Calculated properties

LaMo₂N₆Y (Amm2) was studied in PBEsol, where its volume equals 14 Å³ per atom. kesterite Cu₂GeTe₄Zn (-1.5% biaxial strain in the (001) plane) was studied in r2SCAN, where its strain normal to the (001) plane equals 1.643 %. AsBiSe₃ (R3m) (at 1 GPa) was studied in sX-LDA, where its volume equals 24 Å³ per atom. Within BEEF-vdW, CMo₂Si₂Sr (P4/mmm) is found to have a density of states within about 0.4 eV of the Fermi level of 0.486 states/eV per atom. Cd6S2Se3Te (P3m1) was studied in Stillinger-Weber (force field) (remark: without LO-TO splitting), where its highest zone-center phonon frequency equals 356 cm⁻¹. β-Si3N4 (P63/m) (+3.38% shear strain between [0001] and [1-100]) was studied in GFN1-xTB (tight binding), where its energy relative to the unstrained cell equals 2.889 meV/atom and its shear stress equals 2.413 GPa. F₈MoOW (Cm) was studied in r2SCAN+rVV10 (remark: doubtful: the cells may be in different spin or electronic states, so their differences needn't come from the stated change), where its formation energy equals -2.7 eV per atom. In₂S₃ (C2/m) (+3% biaxial strain in the (001) plane, other dimensions held) was studied in CAM-B3LYP+SOC, where its calculated band gap equals 4.4 eV. Measurements on unstrained In2S3 (β, I41/amd) find a band gap of 2.0 eV (direct). Within r2SCAN, GaKO₂ (P6₃/mmc) (on the lattice of KScO2) is found to have a lowest optical phonon at the zone centre (negative if imaginary) of 53.20 cm⁻¹, a mean electronic relative permittivity of 3.648, a long-wavelength refractive index (mean over directions) of 1.910 and a birefringence (extraordinary less ordinary index) of -0.179. AgRhTe₂ (R3̄m) was studied in r2SCAN, where its formation energy equals -0.2 eV per atom. Within PBEsol+DMFT, B₂FeMn₂ (Cmmm) is found to have a calculated band gap of 0.0 eV. EuHO (R3̄m) was studied in optPBE-vdW, where its volume equals 14 Å³ per atom.